Compound, Space group, System, Functional, Remark, Result
Hg3SeTe2, P3m1, -, DFT-PBE, -, volume per atom 34.7 Å³ per atom
tetragonal ordered SrZr₀.₅Ti₀.₅O₃, "P4mm, tetragonal", pressure: 6 GPa, DFT-PBEsol, doubtful, harmonic mean of the directional hole effective masses 1.260 m_0
monoclinic ordered ScGa₀.₅Al₀.₅O₃, "Cm, monoclinic", -1% uniaxial deformation along [100], DFT-PBEsol, -, unit cell dimension a 11.58 Å; lattice constant b 3.115 Å; c-axis lattice parameter 5.837 Å; density ρ 4.473 g cm⁻³; average distance from each atom to its closest neighbor 1.909 Å; distance from oxygen to the closest atom in its first coordination shell 1.785 Å
rhombohedral Li₂Cd₂NAs, "R3m, rhombohedral", pressure: 5 GPa, DFT-PBEsol, -, unit cell dimension a 4.038 Å; c-axis lattice parameter 19.41 Å; density ρ 5.955 g cm⁻³; average distance from each atom to its closest neighbor 2.293 Å; distance from nitrogen to the closest atom in its first coordination shell 2.061 Å; longest N bond length in the first coordination shell 2.431 Å
tetragonal RuPdZnPb, "P4mm, tetragonal", "+1.6% biaxial strain parallel to (001), zero out-of-plane strain", PET-MAD-S 1.6 (machine-learned potential), -, minimum optical phonon frequency ω_min at the Γ point (imaginary modes negative) 70.17 cm-1
Cs4NiO3, P-1, -, DFT-r2SCAN, -, largest local magnetic moment (spin contribution) 1.430 μ_B
nickel indium sulfide thiospinel, -, -0.75% uniaxial deformation along [111], DFT-PBEsol, -, density of states within about 0.4 eV of the Fermi energy 0.664 states/eV per atom; spin polarization near EF -25.12 %; largest local magnetic moment (spin contribution) 0.705 μ_B; energy difference ΔE with respect to the unstrained lattice 0.295 meV atom⁻¹; uniaxial stress (tension positive) -0.653 GPa
Mg6SnAs, Amm2, -, rSCAN, -, density of states within about 0.2 eV of the Fermi energy 0.350 states/eV per atom
2H-Si₀.₅Ge₀.₅, -, -, PET-MAD-S 1.6 (machine-learned potential), -, volume per atom 21.4 Å³ per atom
tetragonal Co₃Pt₂Ni₃, "P4̄m2, tetragonal", -, DFT-PBEsol, -, magnetic moment 1.00 μB/atom
trigonal NbW₂MoS₈, "P3m1, trigonal", +0.8% (0001) biaxial strain, GFN1-xTB (tight binding), -, density of states within about 0.4 eV of the Fermi energy 0.255 states/eV per atom; energy difference ΔE with respect to the unstrained lattice 1.455 meV atom⁻¹; mean in-plane stress σ∥ (positive = tensile) 1.578 GPa
rhombohedral Mn₃FeSi₄, "R3, rhombohedral", +1% uniaxial deformation along [0001], MACE-MPA-0 (machine-learned potential), -, energy difference ΔE with respect to the unstrained lattice 1.014 meV atom⁻¹; uniaxial stress (tension positive) 2.826 GPa
orthorhombic Ca₂CdGe, "Fmmm, orthorhombic", -, PBE+D3, -, volume per atom 24.8 Å³ per atom
trigonal Ge₂Si, "P3m1, trigonal", +1.5% (0001) biaxial strain, DFT-PBEsol, -, energy difference ΔE with respect to the unstrained lattice 5.487 meV atom⁻¹; mean in-plane stress σ∥ (positive = tensile) 2.621 GPa
rhombohedral LaNi₃, "R3̄m, rhombohedral", +1% uniaxial deformation along [11̄00], DFT-PBEsol, -, computed E_gap 0.00 eV
orthorhombic NbOTe, "Cmmm, orthorhombic", -, LAK, -, computed E_gap 0.00 eV